Simulation summary

Task: estimate the HSEsol result for a (110) film of ScAlN2 (about 8 Å thick ({100} on the underlying cubic axes)).
Answer: calculated smallest direct gap 2.512 eV

Q: What does WC give for the (110) face of cubic AlCuCo (space group F-43m, No. 216) (3.9 Å film)?
A: The net magnetic moment is 0.27 μB per atom.

Task: estimate the PBEsol result for trigonal Zn4Cd2Se3Te3 (space group P3m1, No. 156).
Answer: shear modulus (Hill average) 20.56 GPa, Young's modulus (Hill average) 54.54 GPa, elastic constant C11 81.06 GPa and elastic constant C12 40.59 GPa

Q: What does LDA give for a slab model of the (110) surface of Mo (about 9 Å thick, with W for the outermost Mo)?
A: The work function is 5.10 eV.

Task: estimate the r2SCAN result for the (11-20) face of trigonal MoWN2 (space group P3m1, No. 156) (5.9 Å film).
Answer: surface energy 1.33 J/m²

Q: What does optB88-vdW give for Si_{Sb} in trigonal Ge2SbGaTe5 (space group P3m1, No. 156) (1 in 4) (remark: doubtful: it includes the strain energy of another functional's geometry)?
A: The substitution energy is 0.59 eV.

Task: estimate the Stillinger-Weber (force field) result for HgZnSe2 (space group P63mc).
Answer: lowest optical phonon at the zone centre (negative if imaginary) 31.12 cm⁻¹

Q: What does PBE0@PBE give for an isolated sheet of rhombohedral BiSbSeTe2 (space group R3m, No. 160) (1 layer)?
A: The calculated band gap is 1.79 eV.